Formula, System, Method, Remark, Potential energy change ΔE_pot from the resting slab and far-off projectile [eV]
bare W(110), "one impact of a neutral 25 eV Xe atom, incident along the normal, aimed at a point 0.1 Å from the highest W atom, on a line that passes 0.10 Å from W at the top and 1.48 Å from W 2.1 Å below the top, slab at 0 K, at the moment of the greatest force on the projectile", RPBE on r2SCAN geometries, "not checked against measurements; one trajectory, not a mean", 16.80
monolayer of MoS2, "one impact of a neutral 25 eV Ne atom, incident along the normal, on a line that passes 1.44 Å from S at the top and 1.89 Å from S at the top, slab at 0 K, at the moment of the greatest force on the projectile", DFT (r2SCAN), "not checked against measurements; one trajectory, not a mean", 7.52
initially adsorbate-free p(2×2) asymmetric-dimer Si(100) slab with F added at an areal density of 13.5 nm⁻², "one impact of a neutral 35 eV Ar atom, normally incident, aim offset 0.1 Å from the highest Si atom, line passing F (0.8 Å above the top) at 1.30 Å and F (0.6 Å above the top) at 1.50 Å, slab 0 K, at peak projectile force", PBEsol on r2SCAN geometries, "not checked against measurements; one trajectory, not a mean", 17.35
α-quartz SiO2(0001) with 9.7 geminal silanols per nm² after 6.3 OH per nm² were exchanged for Cl, "one impact of a neutral 25 eV Ar atom, incident along the normal, aimed at a point 0.1 Å from the highest Si atom, on a line that passes 1.97 Å from Cl 2.7 Å above the top and 1.32 Å from H 1.7 Å above the top, slab at 0 K, at the moment of the greatest force on the projectile", DFT (r2SCAN), "not checked against measurements; one trajectory, not a mean", 11.56
"Si0.5Ge0.5(100)-(2×1), with one Cl on each dimer atom", "one impact of a neutral 25 eV Kr atom, incident along the normal, on a line that passes 0.53 Å from Cl 2.0 Å above the top and 1.22 Å from Ge at the top, slab at 0 K, at the moment of the greatest force on the projectile", PBEsol on r2SCAN geometries, "not checked against measurements; one trajectory, not a mean", 8.59